Simulation summary

Q: What does r2SCAN+U give for SrLaMnSnO₆ (space group P1)?
A: The elastic constant C44 is 85.9 GPa, the elastic constant C55 is 81.7 GPa, the elastic constant C66 is 62.4 GPa, the elastic constant C14 is 3.2 GPa, the elastic constant C15 is -10.2 GPa and the elastic constant C16 is -18.7 GPa.

Q: What does r2SCAN meta-GGA give for Y₃Cu₄As₄O₂ (space group I4/mmm)?
A: The elastic constant C11 is 172 GPa, the elastic constant C12 is 69.0 GPa, the elastic constant C13 is 68.8 GPa, the elastic constant C33 is 114 GPa, the elastic constant C44 is 34.6 GPa and the elastic constant C66 is 47.9 GPa.